Q: What does DFT-r2SCAN give for a (100)-oriented surface of LaPdGe$_{2}$Si (space group I4mm, No. 107) (4.4 Å film)?
A: The E$_{surf}$ is 0.90 J/m².

Q: What does DFT (LDA) give for a (100)-oriented surface of HfRhPtIn (space group I$\bar{4}$m2, No. 119) (6.3 Å film) (remark: doubtful: it includes the strain energy of another functional's geometry)?
A: The E$_{surf}$ is 2.19 J/m².